Simulation summary

Magnesium at an interstitial site (Mg_{i}) in orthorhombic Ta3N5 was studied in a hydrogen-like model (on r2SCAN's band mass) (remark: a hydrogen-like estimate), where its defect's donor level, below the conduction-band bottom equals 0.00 eV and its defect's deepest level, from the nearer band edge equals 0.01 eV.
Substitutional nickel on the silicon site (Ni_{Si}) in 4H-SiC was studied in r2SCAN, against HSE06's band edges, where its defect's donor level, below the conduction-band bottom equals 2.30 eV, its defect's acceptor level, above the valence-band top equals 1.26 eV and its defect's deepest level, from the nearer band edge equals 1.26 eV.
Within r2SCAN, against HSE06's band edges, iron at an interstitial site (Fe_{i}) in Ga2MgGeN4 (space group #121) is found to have a defect's donor level, below the conduction-band bottom of 0.69 eV and a defect's deepest level, from the nearer band edge of 1.64 eV.
Bromine at an interstitial site (Br_{i}) in anatase (TiO2) was studied in r2SCAN, against HSE06's band edges, where its defect's donor level, below the conduction-band bottom equals 1.14 eV, its defect's acceptor level, above the valence-band top equals 2.50 eV and its defect's deepest level, from the nearer band edge equals 1.52 eV.
Substitutional nickel on the copper site (Ni_{Cu}) in ZnCu2SiSe2S2 (space group #5) was studied in r2SCAN, against HSE06's band edges, where its defect's donor level, below the conduction-band bottom equals 1.32 eV, its defect's deepest level, from the nearer band edge equals 0.73 eV, its defect's acceptor level, above the valence-band top equals 1.74 eV, its defect's classical barrier to capture equals 1.89 eV and its peak energy of the acceptor's emission equals 1.15 eV.
Bromine at an interstitial site (Br_{i}) in perovskite GaYO3 (space group #62) was studied in r2SCAN, against HSE06's band edges, where its defect's donor level, below the conduction-band bottom equals 2.33 eV, its defect's acceptor level, above the valence-band top equals 3.63 eV and its defect's deepest level, from the nearer band edge equals 2.33 eV.
Within r2SCAN, against HSE06's band edges, Fe on Sn's site in Ti2SnO6 (space group P-31m) is found to have a defect's donor level, below the conduction-band bottom of 2.54 eV, a defect's acceptor level, above the valence-band top of 0.93 eV and a defect's deepest level, from the nearer band edge of 0.93 eV.
Within r2SCAN, against HSE06's band edges, interstitial As in SnSi2O6 (space group C2/c) is found to have a defect's donor level, below the conduction-band bottom of 1.51 eV, a defect's acceptor level, above the valence-band top of 5.08 eV and a defect's deepest level, from the nearer band edge of 2.29 eV.
Within r2SCAN, against HSE06's band edges, sulfur at an interstitial site (S_{i}) in MgCa2O3 (space group #164) is found to have a defect's donor level, below the conduction-band bottom of 3.93 eV, a defect's acceptor level, above the valence-band top of 4.12 eV and a defect's deepest level, from the nearer band edge of 1.80 eV.
Within r2SCAN, against HSE06's band edges, interstitial H in Zn3BeS4 (space group R3m) is found to have a defect's donor level, below the conduction-band bottom of 2.10 eV, a defect's deepest level, from the nearer band edge of 1.72 eV, a defect's acceptor level, above the valence-band top of 1.72 eV and a formation energy of interstitial H⁺ at the valence-band top of 0.47 eV.
Within r2SCAN, against HSE06's band edges, nickel at an interstitial site (Ni_{i}) in BeAg2SiS4 (space group #82) is found to have a defect's donor level, below the conduction-band bottom of 2.17 eV and a defect's deepest level, from the nearer band edge of 1.22 eV.
Interstitial Al in ZrSn2O6 (space group P-31m) was studied in a hydrogen-like model (on r2SCAN's band mass) (remark: a hydrogen-like estimate), where its defect's donor level, below the conduction-band bottom equals 0.02 eV.